| crystal | symmetry | case | functional | remark | result |
|---|---|---|---|---|---|
| Y2GaAl | P4/mmm, tetragonal | - | HSE12s | - | near-Fermi-level density of states (DOS, window half-width ≈ 0.2 eV) 0.348 states/eV per atom; ⟨v_F⟩ 5.695 10⁵ m/s; G_H 39.34 GPa; isotropic Young's modulus in the Voigt–Reuss–Hill (VRH) scheme 98.29 GPa; elastic modulus C11 92.32 GPa; elastic modulus C12 51.69 GPa |
| β-HfMo2O8 | C2/c, monoclinic | uniaxial strain ε = -1.5% along [100] | PET-OMat-S (machine-learned potential) | - | energy relative to the unstrained structure 0.673 meV per atom; stress along the uniaxial loading direction (positive for tension) -1.067 GPa |
| chalcopyrite BeGeN2 | - | - | r2SCAN meta-GGA | without LO-TO splitting | highest-frequency Γ mode without LO–TO splitting 782 1/cm |
| BaAu | P63/mmc, hexagonal | constrained to the BaIr lattice | r2SCAN meta-GGA | - | near-Fermi-level density of states (DOS, window half-width ≈ 0.2 eV) 0.753 states/eV per atom; ⟨v_F⟩ 4.148 10⁵ m/s; Drude plasma energy ħω_p averaged over directions 3.804 eV; unscreened plasma energy in the basal plane 3.031 eV; Drude ħω_p (c-axis component) 5.002 eV; bulk resistivity × MFP, directional mean 17.67 10⁻¹⁶ Ω m² |
| Sr4S3Se | Pm-3m | - | DFT-LDA | - | V/N 26.6 A^3/atom |
| Ti3Pt3PbSi2 | Imm2, orthorhombic | - | r2SCAN meta-GGA | - | E_f -0.90 eV per atom |
| Cd4Hg2Se2TeS3 | C2, monoclinic | - | HSE06 hybrid DFT | - | calculated E_g^dir 1.079 eV |
| BaSrPt2Ge6 | Amm2 | -1.5% uniaxial strain along [001] | r2SCAN meta-GGA | - | lowest zone-center optical phonon frequency (negative if imaginary) 82.06 1/cm |